Computed values

rev-vdW-DF2 predicts that NbSe$_{5}$ [Cmcm, #63] has a ΔH$_{f}$ of -0.42 eV per atom.
r2SCAN predicts that Zr$_{4}$Re$_{3}$ [P6/mmm, #191] has a ΔH$_{f}$ of -0.29 eV per atom.
LDA gives Mg$_{2}$HgS$_{3}$ [Fdd2, #43] a ΔH$_{f}$ of -1.03 eV per atom.
r2SCAN+rVV10 gives CuSn$_{2}$As$_{3}$ [Imm2, #44] (non-spin-polarized) a ΔH$_{f}$ of -0.09 eV per atom.
r2SCAN gives U$_{2}$Al$_{3}$Si [R-3m, #166] a ΔH$_{f}$ of -0.31 eV per atom.
r2SCAN+rVV10 gives YRh$_{3}$B$_{2}$ [P6/mmm, #191] a ΔH$_{f}$ of -0.77 eV per atom.
r2SCAN gives Mn$_{2}$Fe [I4/mmm, #139] a ΔH$_{f}$ of 0.05 eV per atom.
r2SCAN+rVV10 predicts that Hg$_{4}$In$_{5}$Se [R-3m, #166] has a ΔH$_{f}$ of -0.14 eV per atom.
rev-vdW-DF2 predicts that Ge3SeS2 [P3m1] has a ΔH$_{f}$ of -0.28 eV per atom.
r2SCAN gives Ni$_{8}$Zn$_{8}$CSb$_{8}$ [Imm2, #44] (non-spin-polarized) a ΔH$_{f}$ of -0.09 eV per atom.
r2SCAN+rVV10 predicts that Sn$_{2}$GeF$_{8}$ [C2/m, #12] has a ΔH$_{f}$ of -2.56 eV per atom.
r2SCAN gives Li3Ag3Sn2 [R3m] a ΔH$_{f}$ of -0.26 eV per atom.